When a neutral vacant Ta site (site 2 of 3) in Ta3WMo8 [P1] (supercell size: 24 atoms) is calculated with DFT-PBEsol, the density of states within about 0.4 eV of the Fermi level is 0.677 states/eV per atom.

When GeSiC [Cm] is calculated with DFT-PBEsol, the energy of formation is 0.35 eV per atom.

We ran DFT-HSE06 on the (010) surface of Hf2TiMoN2 [Amm2] (7.5 Å thick film) and found that its work function is 3.72 eV.

When Sb replacing Si (site 1 of 6) in PdNi2Si3 [P4mm] (site fraction 1/24) is calculated with DFT-r2SCAN, the density of states within about 0.4 eV of the Fermi level is 0.320 states/eV per atom.

When a neutral H interstitial in RbKAuSb [Ama2] (32-atom cell) is calculated with PBE0, the calculated gap between filled and empty levels is 1.179 eV, the net spin moment of the cell is 1 μB and the largest spin moment on one atom is 0.150 μB.

When Pd2PtAgO6 [Cmmm] is calculated with MACE-MPA-0 (machine-learned potential), the transverse speed of sound in a polycrystal is 2.458 km/s and the elastic Debye temperature is 359.3 K.

When an ultrathin sheet of UO2Br [Cmcm] (2 layers thick) is calculated with HSE06+D3(BJ), the net moment is 0.25 μB per atom.

We ran HISS on YGa6 [P4/nbm] and found that its density of states within about 0.4 eV of the Fermi level is 0.123 states/eV per atom.

When the (11-20) surface of MnHgTe2 [R-3m] (7.6 Å thick film) is calculated with BEEF-vdW, the density of states within about 0.2 eV of the Fermi level is 0.506 states/eV per atom, the spin polarisation near the Fermi level is -14.00 % and the largest spin moment on one atom is 3.500 μB.

When the (100) surface of YbRu2Ge2 [I4/mmm] (8.4 Å thick film) is calculated with DFT (LDA) (remark: doubtful: it includes the strain energy of another functional's geometry), the surface energy is 2.05 J/m².

We ran DFT-HSE06 on Mg4Cd4S4Te3Se [I4/mmm] and found that its volume is 22.7 Å³ per atom.

We ran r²SCAN-L on neutral Ir on the In site in ZrIr2In [P4/mmm] (supercell size: 32 atoms) and found that its density of states within about 0.4 eV of the Fermi level is 0.365 states/eV per atom.

When YZnIn2 [P4/mmm] is calculated with DFT-HSE06, the density of states within about 0.4 eV of the Fermi level is 0.296 states/eV per atom.

We ran DFT-r2SCAN on an ultrathin sheet of Sn3ZnO4 [Amm2] (3 layers thick) (remark: doubtful) and found that its ionization potential is 4.00 eV.

When the (0001) surface of Ti6Al2O [P-3m1] (4.6 Å thick film) is calculated with DFT-HSE06 (remark: doubtful), the work function is 4.67 eV.

When the (110) surface of Rb2PdF3Cl [Amm2] (8.9 Å thick film) is calculated with HISS, the calculated band gap is 4.71 eV.

When neutral Al on the Ti site in TiRuNiAl [F-43m] (32-atom cell, chemical potentials of the pure elements) is calculated with LAK (remark: doubtful: it includes the strain energy of another functional's geometry), the defect formation energy is -0.09 eV.

When neutral Sn on the Hf site (site 2 of 3) in Hf5C3Sn2 [P-1] (30-atom cell, chemical potentials of the pure elements) is calculated with DFT-HSE06 (remark: doubtful: it includes the strain energy of another functional's geometry), the defect formation energy is 4.83 eV.

When the (100) surface of ScIn2AlN4 [I-4] (4.8 Å film) is calculated with MS0 (remark: doubtful: it includes the strain energy of another functional's geometry), the surface energy is 2.08 J/m².

We ran DFT-PBEsol on Hf3Rh2Co [P4/mmm] and found that its lattice constant a is 3.134 Å and its lattice constant c is 9.926 Å.

We ran PET-OMat-S (machine-learned potential) on CaNiSi2 [Cmcm] and found that its volume is 17.5 Å³ per atom.

We ran DFT (LDA) on CoCuAl [F-43m] and found that its density of states within about 0.4 eV of the Fermi level is 1.067 states/eV per atom.

We ran r²SCAN+D3(BJ)-ATM+SOC on In2Al2PSb3 [Cm] and found that its calculated smallest direct gap is 0.466 eV.

We ran DFT-PBEsol on the (010) surface of Nb2TiC3 [C2/m] (4.7 Å thick film) and found that its work function is 3.93 eV.

When Hf replacing Cr in C40 CrSi2 [P6222] (site fraction 1/9) is calculated with PBE0 (remark: doubtful), the calculated widest gap near the Fermi level is 0.425 eV and the calculated gap between filled and empty levels is 0.425 eV. In experiments on undoped CrSi2 (P6222), the band gap is 0.36 eV (single crystal, indirect, optical).

We ran PET-MAD-S 1.6+D3(BJ) (machine-learned potential) on Zn2HgS3 [P1] and found that its volume is 19.3 Å³ per atom.

When neutral interstitial Li in LaOH [R-3m] (supercell size: 24 atoms) is calculated with DFT-r2SCAN, the net spin moment of the cell is 1 μB and the largest spin moment on one atom is 0.035 μB.

When the (311) surface of Cu3Au-type TiPt3 (7.1 Å thick film) is calculated with r²SCAN+SOC (remark: doubtful: it includes the strain energy of another functional's geometry), the surface energy is 2.36 J/m².

We ran AM05 on Co replacing Cu in orthorhombic Cu2ZnGeS4 (12.5% Co doping) and found that its net spin moment of the cell is 2 μB and its largest spin moment on one atom is 1.806 μB.

When TaSiC2 [P-4m2] is calculated with DFT-HSE06, the density of states within about 0.4 eV of the Fermi level is 0.204 states/eV per atom.

We ran DFT-PBEsol on B replacing N (next to 4 Ti and 2 Zr) in ordered Zr0.25Ti0.75N [I4/mmm] (site fraction 1/16) and found that its substitution energy is 2.81 eV.

When Re replacing Pt (next to 12 Pt) in Pt7Cu [Fm-3m] (site fraction 1/28) is calculated with DFT-r2SCAN, the lattice constant a is 7.797 Å, the mean distance from the doped site to its 12 nearest neighbours is 2.716 Å and the change in volume per atom is -0.334 %.